According to PBEsol+DMFT at 600 K with a fixed double counting, paramagnetic, Ga4Co2Mn [P4/mmm, #123] has a paramagnet's gap by DMFT of 0.0 eV, a largest instantaneous local moment along one axis by DMFT of 2.80 μB and a paramagnet's largest lasting local moment along one axis by DMFT of 2.27 μB. According to PBEsol+DMFT at 600 K with a fixed double counting, paramagnetic, MnZnGe [P4/nmm] has a paramagnet's gap by DMFT of 0.0 eV, a largest instantaneous local moment along one axis by DMFT of 3.01 μB and a paramagnet's largest lasting local moment along one axis by DMFT of 2.59 μB. According to r²SCAN+DMFT at 600 K with a fixed double counting, paramagnetic, Nb5TiC4 [R-3m, #166] (double counting: fixed, bands: r2scan, kelvin: 600) has a paramagnet's gap by DMFT of 0.0 eV, a mass enhancement by DMFT of 1.07, an electronic heat capacity coefficient γ by DMFT, per formula unit of 9.0 mJ/(mol K²), a lasting local moment by DMFT of 0.07 μB and an instantaneous local moment by DMFT of 1.665 μB. According to PBEsol+DMFT at 600 K with a fixed double counting, paramagnetic, ZrFeSi [Pnma] has a paramagnet's gap by DMFT of 0.0 eV, a mass enhancement by DMFT of 2.91, an electronic heat capacity coefficient γ by DMFT, per formula unit of 35.9 mJ/(mol K²), a largest instantaneous local moment along one axis by DMFT of 2.11 μB and a paramagnet's largest lasting local moment along one axis by DMFT of 1.36 μB.